Computed values

Compound; Symmetry; System; Functional; Remark; Result
CaTiO3 in its perovskite form; -; (001) film at +3% biaxial strain, space group Pmn21, pseudocubic axes a ≤ b; DFT (LDA); "the same calculation in r2SCAN+rVV10 missed its lab check; the cell is polar, so this may be a frozen ferroelectric's response; r2SCAN+rVV10 missed a lab check of how strain shifts anatase's soft mode"; "frequency of the soft mode polarized along a 172 cm-1; soft TO mode frequency for E ∥ b 172 cm-1; frequency of the c-polarised soft phonon 161 cm-1; proportion of the ionic dielectric response along a arising from the soft phonon 0.15; soft-mode fraction of the ionic dielectric tensor component ε_ion,bb 0.15; Δε_soft/ε_ion along c 0.19"
H interstitial in amorphous In-Ga-Zn-O (In:Ga:Zn = 1:3:2); -; site-averaged (5 sites), 1 Ga around each site; hybrid DFT (HSE06); "a learned potential made the glass; not checked against measurements; in r2SCAN it would probably ionise first at some sites"; smallest activation energy for an elementary H jump between metal cations, charge state -1 0.84 eV
wurtzite-phase AlN(0001) film with top and bottom IrAl(110) electrodes shorted together; -; 8 cation planes thick, CsCl-type IrAl strained to fit the film, abrupt single-domain model, at the interface that the polarization points away from; r2SCAN+rVV10; "not checked against measurements; the electrode is strained by up to 5.8%"; "interfacial separation (outermost film cations to first electrode plane) 2.60 Å; buckling of the first electrode layer 0.48 Å; Q_Bader/A of the electrode's nearer half 4.77 e/nm²; ⟨q_Bader⟩ of the film's outermost N atoms -2.24 e; maximum height of the film's N atoms above its outermost cation plane 0.67 Å"
aqueous H4SiO4; -; "singlet, protonated at O ×4; ligand, in any protonation state: silicate"; ωB97M-V/SMD//B3LYP-D4 with 12 explicit outer waters; -; average net IAO charge on all outer waters combined 0.13 e
Mg single atom + V_Se(top) in free-standing 1T-HfSe2 monolayer; -; saddle-point geometry for through-sheet diffusion; r2SCAN+rVV10; the spin state depends on the k-mesh; "Hirshfeld moment on Mg 0.01 μB; M_tot 2 μB"
gaseous GeF4(NCMe); -; name: (acetonitrile)tetrafluorogermanium; binary-encounter-Bethe (BEB) theory on Hartree-Fock orbitals with an ωB97M-V threshold; not checked against measurements; "electron-impact TICS at 15 eV 0.193 Å²; electron-impact TICS at 20 eV 1.44 Å²; electron-impact TICS at 30 eV 5.16 Å²; electron-impact TICS at 50 eV 9.17 Å²; electron-impact TICS at 70 eV 10.8 Å²; electron-impact TICS at 100 eV 11.4 Å²"
amorphous multicomponent oxide with In, Ga and Zn cations in a mole ratio of 2:1:2; -; "In atom (neighbours O at 2.03, 2.14, 2.15 and 2.63 Å; H at 1.75 Å; nearest metal In at 2.99 Å; 1.75 Å from the defect) at an O vacancy holding one H (charge +1; as H on metal; the missing O was bonded to 2 In and 2 Zn; nearest metals In at 2.1 Å, In at 2.3 Å, Zn at 2.5 Å, Zn at 3.1 Å and In at 3.7 Å)"; r2SCAN ΔSCF; "not checked against measurements; a learned potential made the glass; without the cell's charged background, about 0.2 eV higher per unit of positive charge"; EB(In 3d) − ⟨EB(In 3d, defect-free film)⟩ 0.01 eV
hydroxylated α-Al2O3(0001) (15.3 bridging OH/nm²); -; "Cl atom (in AlClHO; bonded to Al; accepting an H bond from O) of the adsorbed product of the step O-AlCl2* + H2O → O-AlCl(OH)* + HCl (earlier: AlCl3 monomer binds at O-H and loses Cl as HCl), at a coverage of 0.73/nm²"; r2SCAN on r2SCAN+rVV10 geometries; the product may have lower forms; "Q_Bader of Cl (ground state) -0.83 e; net Bader charge of the core-ionized chlorine atom, core-hole charge included 0.00 e; extra electrons in the adsorbate's Bader volumes with the core hole relative to the ground state (overestimate of charge transfer) 0.14"
C2 adsorbed on Mo(321); -; -; RPBE//rev-vdW-DF2; the same calculation in rev-vdW-DF2 missed its lab check; energy of formation from CH4(g) and H2(g) 2.33 eV
S replacing one Mo atom in an isolated Janus MoSSe monolayer of 2H type; -; -; hybrid DFT (HSE06); -; "charge state with the lowest formation energy at midgap EF 0.00 e; highest stable charge state 1 e; minimum stable defect charge q_min -1 e"
AlH2(acac) adsorbed on Al/Ni-terminated NiAl(110); -; acac: acetylacetonate; RPBE//rev-vdW-DF2; the same calculation in rev-vdW-DF2 missed its lab check on binding energies; "G_ads (harmonic), 10 Pa, 200 °C 0.33 eV; G_ads (harmonic), 10 Pa, 300 °C 0.61 eV; G_ads (harmonic), 10 Pa, 400 °C 0.89 eV"
reaction Rh(acac)(cod)* → Rh(cyclo[CH2CH2CHCHCH2CHCHCH])(acac)* + H* on Rh(211); -; acac: acetylacetonate, cod: 1,5-cyclooctadiene; harmonic transition-state theory on rev-vdW-DF2; this method missed its lab check on barriers; "log₁₀ of the forward rate constant kf (s⁻¹) at 200 °C 8.7; log₁₀ of the forward rate constant kf (s⁻¹) at 300 °C 9.5; log₁₀ of the forward rate constant kf (s⁻¹) at 400 °C 10.1; log10 of the backward rate constant in site⁻¹ s⁻¹ at 300 °C and unit coverages -4.9; log10 of the reactive sticking coefficient at 300 °C 0.0"
monoclinic ZrO2; P2_1/c; H(i), total spin moment of 0 μB in the +1 charge state and 1 μB in the 0 charge state; hybrid DFT (HSE06); one charge is never the lowest (negative U); "mass-weighted atomic displacement between the relaxed +1 and 0 charge states 1.64 amu^½ Å; ΔR_max between charge states +1 and 0 0.18 Å"
ZnInGaO4; R3m; Li(In), best-case growth conditions for incorporation, μ_Li = -2.91 eV and μ_In = -2.98 eV with the elemental standard states as zero; r2SCAN with HSE06 band edges + a polaron self-interaction correction; not checked against measurements; charge-state -1 formation energy (EF at the VB maximum) 5.12 eV
pristine Ru(0001); -; "surface Ru atom (bonded to H and 9 Ru; level with the adsorbate-free surface's top heavy atom; one of 2 alike) beside reacted SiHCl3 (split into Cl2Si (on Ru), H (on Ru) and Cl (on Ru)), at a coverage of 0.99/nm²"; RPBE ΔSCF on r2SCAN+rVV10 geometries; "its lab check passed, but had no case like this; other products may be lower"; "ruthenium 3d5/2 electron binding energy below the Fermi level after calibration against a single experimental peak 279.61 eV; EB(Ru 3d5/2) − EB(substrate Ru 3d5/2) -0.39 eV"
amorphous indium zinc oxide with an atomic In:Zn ratio of 1:2; -; O atom (bonded to 2 In and 2 Zn at 2.07 to 2.17 Å), quenched, defect-free, sample ID 1; r2SCAN with semicore states; "such values missed their lab check; a learned potential made the glass"; nuclear quadrupole coupling constant C_Q of ¹⁷O 1.78 MHz